Computed values

Task: estimate the HSE06 result for the neutral oxygen vacancy (site 1 of 5) in CrPO5 (space group Cc) (28-atom cell, from the pure elements) (remark: doubtful: it includes the strain energy of another functional's geometry).
Answer: E_f 2.22 eV

Task: estimate the TM result for the neutral polonium vacancy in Ba2PoMnO6 (space group Fm-3m) (40-atom cell, from the pure elements) (remark: not the ground state; doubtful: it includes the strain energy of another functional's geometry).
Answer: E_f 5.69 eV

Task: estimate the MS0 result for the neutral vanadium vacancy in Ag2AuVS4 (space group I-42m) (32-atom cell, from the pure elements) (remark: doubtful: it includes the strain energy of another functional's geometry).
Answer: E_f 4.77 eV

Task: estimate the optPBE-vdW result for the neutral yttrium vacancy (6-fold site) in Y2SSe2 (space group Cmcm) (30-atom cell, from the pure elements) (remark: doubtful: it includes the strain energy of another functional's geometry).
Answer: E_f 6.85 eV

Task: estimate the OFR2 result for the neutral carbon vacancy in MgY3C (space group Pm-3m) (40-atom cell, from the pure elements) (remark: doubtful: it includes the strain energy of another functional's geometry).
Answer: E_f 1.24 eV

Task: estimate the r2SCAN result for a neutral As-on-Pd antisite (12-fold site) in MgPd7As2Te2 (space group I4/mmm) (24-atom cell, from the pure elements).
Answer: E_f 0.42 eV

Q: What does r2SCAN give for the neutral copper vacancy (site 2 of 3) in Ca2YCu9 (space group C2/m) (36-atom cell, from the pure elements)?
A: The E_f is 1.06 eV.

Task: estimate the PBEsol result for neutral interstitial arsenic in YPtAs (space group P63/mmc) (36-atom cell, from the pure elements) (remark: doubtful).
Answer: E_f 1.02 eV

Q: What does r2SCAN give for the neutral indium vacancy (10-fold site) in AgIn3 (space group Pm-3m) (24-atom cell, In-rich) (remark: doubtful)?
A: The E_f is 0.30 eV.

Q: What does LDA give for a neutral H interstitial in BaSbAsO6 (space group P312) (27-atom cell, from the pure elements) (remark: doubtful: it includes the strain energy of another functional's geometry)?
A: The E_f is 0.76 eV.

Q: What does TPSS give for the neutral bismuth vacancy in PtAuBi2 (space group R-3m) (28-atom cell, from the pure elements) (remark: doubtful: it includes the strain energy of another functional's geometry)?
A: The E_f is 0.79 eV.

Task: estimate the PET-OMat-S (machine-learned potential) result for the neutral gallium vacancy in Hf3Ta2Ga3 (space group P-31m) (48-atom cell, from the pure elements).
Answer: E_f 3.04 eV

Task: estimate the r2SCAN result for the neutral oxygen vacancy (next to 1 Ge and 3 Zn) in Zn4SnGeO8 (space group C2/m) (28-atom cell, from the pure elements).
Answer: E_f 4.50 eV

Q: What does HSE06 give for a neutral boron interstitial defect in Ca3YAl8 (space group P3m1) (36-atom cell, from the pure elements) (remark: doubtful: it includes the strain energy of another functional's geometry)?
A: The E_f is 1.43 eV.

Task: estimate the mBEEF result for neutral interstitial titanium in TiNbC (space group R3m) (24-atom cell, from the pure elements) (remark: doubtful: it includes the strain energy of another functional's geometry).
Answer: E_f 4.54 eV

Task: estimate the HSE06 result for a neutral Hg vacancy (site 2 of 3) in Hg3Zn2Se5 (space group Cm) (30-atom cell, from the pure elements) (remark: doubtful: it includes the strain energy of another functional's geometry).
Answer: E_f 2.93 eV

Task: estimate the r2SCAN+rVV10 result for the neutral lanthanum vacancy in La2Ni3P4 (space group P-4m2) (36-atom cell, from the pure elements).
Answer: E_f 5.27 eV

Task: estimate the SCAN+rVV10 result for neutral interstitial antimony in SrPdSb (space group P63/mmc) (24-atom cell, from the pure elements) (remark: doubtful: it includes the strain energy of another functional's geometry).
Answer: E_f 0.77 eV

Q: What does PET-MAD-S 1.6 (machine-learned potential) give for the neutral arsenic vacancy (4-fold site) in Ca2AgCu4As3 (space group P-4m2) (30-atom cell, from the pure elements)?
A: The E_f is 2.32 eV.

Q: What does LDA give for neutral interstitial phosphorus in Al6BP7 (space group R3m) (42-atom cell, from the pure elements) (remark: doubtful: it includes the strain energy of another functional's geometry)?
A: The E_f is -0.21 eV.

Task: estimate the LDA result for the neutral germanium vacancy in Zr4NiGe (space group I422) (24-atom cell, from the pure elements) (remark: doubtful: it includes the strain energy of another functional's geometry).
Answer: E_f 3.87 eV

Task: estimate the r2SCAN+D3(BJ) result for neutral magnesium on the silicon site (site 2 of 3) in Mg3GeSi4N8 (space group C2) (32-atom cell, from the pure elements) (remark: doubtful: it includes the strain energy of another functional's geometry).
Answer: E_f 0.00 eV

Task: estimate the PBEsol result for the neutral scandium vacancy (site 2 of 4) in YScN2 (space group R3m) (48-atom cell, from the pure elements) (remark: doubtful: it relaxed to a cell whose proportions differ from the given one's by over 8%).
Answer: E_f 9.57 eV

Q: What does PET-OMAD-S (machine-learned potential) give for neutral palladium on the silver site in PtPdAgAl (space group P4mm) (32-atom cell, from the pure elements)?
A: The E_f is 0.02 eV.

Task: estimate the SCAN+rVV10 result for the neutral selenium vacancy (site 1 of 2) in RbCrSe2 (space group R3m) (28-atom cell, from the pure elements) (remark: doubtful: it includes the strain energy of another functional's geometry).
Answer: E_f 3.34 eV

Q: What does HSE06 give for a neutral Ru vacancy (next to 3 Mo, 3 Ni and 6 Ru) in MoRu3Ni4 (space group Cm) (24-atom cell, from the pure elements) (remark: doubtful: it includes the strain energy of another functional's geometry)?
A: The E_f is 1.84 eV.

Q: What does OFR2 give for the neutral carbon vacancy (next to 5 Ti and 1 V) in Ti5VC3N3 (space group Pm) (24-atom cell, from the pure elements) (remark: doubtful: it includes the strain energy of another functional's geometry)?
A: The E_f is 1.21 eV.

Q: What does optPBE-vdW give for neutral interstitial antimony in Y6Bi2Sb3Te (space group C2/m) (36-atom cell, from the pure elements) (remark: doubtful: it includes the strain energy of another functional's geometry)?
A: The E_f is 3.65 eV.

Q: What does PBEsol give for a neutral Ti vacancy in TiCu3Al2 (space group P63/mmc) (48-atom cell, from the pure elements)?
A: The E_f is 2.52 eV.

Q: What does PET-OMat-S (machine-learned potential) give for neutral silver on the calcium site in CaYAgIn (space group F-43m) (32-atom cell, from the pure elements)?
A: The E_f is 1.10 eV.

Task: estimate the SevenNet-0 (machine-learned potential) result for a neutral In-on-Ag antisite (site 1 of 3) in Sr2Ag4In3Al (space group P-4m2) (30-atom cell, from the pure elements).
Answer: E_f -0.10 eV

Q: What does HSE06 give for neutral arsenic on the aluminum site (site 2 of 5) in Ga2Al5P5As2 (space group Cm) (28-atom cell, from the pure elements) (remark: doubtful: it includes the strain energy of another functional's geometry)?
A: The E_f is 3.23 eV.